DFT results

An O atom (bonded to 1 In, 1 Ga and 1 Zn; 3.20 Å from the defect) at an O vacancy (charge +2; the missing O was bonded to 2 In and 1 Ga; nearest metals Ga at 2.2 Å, In at 2.5 Å, In at 2.6 Å, Ga at 3.1 Å and In at 3.4 Å) in amorphous mixed oxide of indium, gallium and zinc in the atomic proportions 1:4:1 was studied in r²SCAN (remark: not checked against measurements; a learned potential made the glass; without the cell's charged background, about 0.2 eV higher per unit of positive charge; with the core hole its sign may differ), where its initial-state O 1s core-level binding energy shift relative to the O average in the defect-free film equals 0.34 eV and its O 1s binding energy shift in the initial-state approximation, relative to the same atom without the defect equals 0.65 eV.

Within rev-vdW-DF2, CO$_{2}$ on clean Mo(110) (coverage 0.89 per nm², reacted: split into O (on Mo) and CO (on Mo), 1 C-O bond opened) (remark: the same calculation in r2SCAN+rVV10 missed its lab check; other products may be lower) is found to have a ΔE$_{ads}$, reactive, from the gas phase (exothermic < 0) of -3.09 eV.

A surface Si atom (bonded to 3 Co and 3 Si, and to Br of the adsorbate; level with the adsorbate-free surface's top heavy atom) beside reacted HBr (split into Br (on Co and Si) and H (on Co)) on Si-terminated bare CoSi$_{2}$(111) surface (outermost trilayer Si-Co-Si) (surface coverage 0.91 nm⁻²) was studied in r2SCAN ΔSCF on r2SCAN+rVV10 geometries (remark: its lab check passed, but had no case like this; other products may be lower), where its Si 2p3/2 core-electron binding energy (CEBE) from E$_{F}$ on a scale anchored to one measured line equals 99.44 eV, its XPS chemical shift of Si 2p3/2 from the substrate component equals 0.05 eV, its initial-state contribution to the substrate-referenced silicon 2p3/2 binding-energy shift equals 0.18 eV and its final-state term of ΔE$_{B}$(Si 2p3/2) relative to the substrate peak equals -0.13 eV.

Within HSE06 on r2SCAN geometries, an O atom (bonded to 1 In and 2 Ga; 3.35 Å from the defect) at interstitial H (charge -1; as H on metal; nearest metals Ga at 1.6 Å, In at 2.0 Å, Ga at 2.9 Å, Ga at 3.1 Å and Ga at 3.1 Å) in low-density non-crystalline InGaZnO$_{4}$ (mass density 5.24 g/cm³) (remark: such values missed their lab check; a learned potential made the glass; usually not the lowest form at this charge) is found to have a ¹⁷O quadrupolar coupling constant C_Q of 3.38 MHz.

Within RPBE//rev-vdW-DF2, the surface reaction CH$_{3}$C(O)NCH_ads → CH$_{3}$C(O)N_ads + CH_ads over Ni(111) is found to have an energy barrier for the surface reaction from the adsorbed initial state of 1.11 eV.

Within PBEsol ΔSCF on r2SCAN+rVV10 geometries, an N atom (bonded to 2 H and C, and to Si of the surface) of intact adsorbed aniline on clean Si(100)-p(2×2) with buckled dimers (surface coverage 0.85 nm⁻²) is found to have a binding energy E$_{b}$ of the nitrogen 1s level with respect to the vacuum level of the surface without adsorbates (calibrated to one measured line) of 406.46 eV.

Substitutional P on the Al site in alpha-aluminum oxide in R$\bar{3}$c (net magnetization 0 μB (q = -2), 1 μB (q = -3)) was studied in HSE06 (remark: one charge is never the lowest (negative U)), where its ε(2-/3-) − E$_{v}$ equals 7.25 eV and its E$_{c}$ − ε(2-/3-) equals 0.86 eV.

B in an interstitial position in monoclinic hafnia (charge state -1) was studied in r²SCAN, where its Q_O (Bader, single atom at r = 1.4 Å from the defect centre) equals -1.51 e, its avg. Bader charge (2 Hf sites, 2.3 Å from defect center) equals 2.46 e, its Q_O (Bader, single atom at r = 2.3 Å from the defect centre) equals -1.27 e, its Q_Hf (Bader, single atom at r = 2.4 Å from the defect centre) equals 2.56 e, its partial charge q from Bader analysis of one O atom 2.7 Å away from the defect center, the lower in signed value of 2 types there equals -1.35 e and its q$_{Bader}$(O) for one atom 2.7 Å from the defect center (higher of 2 distinct values at this distance) equals -1.29 e.

Ca$_{5}$Pt$_{2}$ in C2/c (structure optimized with r2SCAN, axes chosen so that a > c > b) was studied in HSE06, where its ratio λ/⟨σ⟩ of mean free path to direction-averaged conductivity (constant λ) equals 26.2 ×10⁻¹⁶ Ω m².

polar Pca2₁ Hf$_{0.75}$Zr$_{0.25}$O$_{2}$ containing La on 6.25% of cation sites together with compensating O-site vacancies on 1.56% of O sites (σ = 0, single SQS configuration, Hf$_{23}$Zr$_{7}$La$_{2}$O$_{63}$) was studied in HSE06 (remark: not checked against measurements), where its polycrystalline bulk modulus in the Hill approximation equals 199 GPa and its G$_{VRH}$ equals 103 GPa.

Within HSE06, Fe in an interstitial position in 4H-silicon carbide (net magnetization 1 μB (q = -1), 0 μB (q = -2)) (remark: such barriers missed their lab check, and real ones can be far lower) is found to have an E$_{b}$,n (classical, CC diagram, q = -1 before capture) of 0.01 eV and a Marcus barrier for electron capture in charge state -1 of 0.01 eV.

Ti substitution for Al at the coincidence-lattice interface between Al$_{3}$Sc(111) and O-terminated α-quartz SiO$_{2}$(0001) (substitutional at the most loosely packed Al site, 0.87 nm² per solute, 3:4 supercell matching, rotation 30°, in-plane strain in SiO$_{2}$ of 1.7% and 1.7%) was studied in r²SCAN (remark: not checked against measurements; an idealized interface, with no sites tried inside the SiO2; the partner has distorted; a lower structure may exist), where its E$_{seg}$ relative to a substitutional site in bulk Al$_{3}$Sc (negative if bound) equals 0.15 eV.

Within RPBE//rev-vdW-DF2, the reaction Ru(acac)2* → Ru(acac)* + acac* on Ru/Si-terminated CsCl-type RuSi(110) (acac: acetylacetonate) (remark: the surface itself rearranges; DFT didn't follow the whole path) is found to have an energy barrier for the surface reaction from the adsorbed initial state of 0.86 eV.

Within r2SCAN molecular dynamics, one impact of a neutral 25 eV He atom on pristine W(100) (incident along the normal, on a line that passes 0.81 Å from W at the top and 1.67 Å from W 1.5 Å below the top, slab at 0 K) (remark: not checked against measurements; one trajectory, not a mean) is found to have a number of the slab's bonds left broken (between the atoms that remain, after relaxing) of 0.00.

the oxidative attack of H$_{2}$O$_{2}$ on the Ge–Si bond of the Ge(GeH$_{3}$)(SiH$_{3}$)(OH)–SiH$_{3}$ cluster model of SiGe in water (3 additional explicit water molecules, 1 M etchant, stepwise oxidation) was studied in ωB97M-V/C-PCM//B3LYP-D4 (remark: this method missed its lab check), where its Gibbs free energy of the reactant complex relative to the separated reactants at 25 °C equals 23.3 kJ/mol, its free energy of TS1 with respect to the isolated reactants at 25 °C (Si–O formation with 2 H transfers) equals 83.5 kJ/mol, its relative Gibbs free energy of Int1 (bond unbroken, 25 °C, separated reactants = 0) equals 44.5 kJ/mol, its Gibbs free energy of the second intermediate (bond cleaved, nothing in its place) relative to the separated reactants at 25 °C equals 41.0 kJ/mol, its Gibbs energy of the third transition state relative to the separated reactants (Ge-O forms and O-O breaks, 25 °C) equals 66.5 kJ/mol and its relative free energy of the product complex (PC) at 25 °C, with the sum of the isolated reactants set to zero equals -425.9 kJ/mol.

Si(nPr)(OMe)3 adsorbed on amorphous SiO2 with 4.1 OH per nm² (0.69 intact molecules per nm²) was studied in r2SCAN+rVV10 (remark: one small patch, and a learned potential made the glass; the surface is metastable, as it has a lower form), where its d$_{min}$(H···O) for O-H···O hydrogen bonds donated by the surface equals 1.69 Å, its largest change in Si-O bond length on adsorption equals 0.028 Å, its largest change in C-O bond length on adsorption equals 0.027 Å and its largest change in Si-C bond length on adsorption equals -0.014 Å.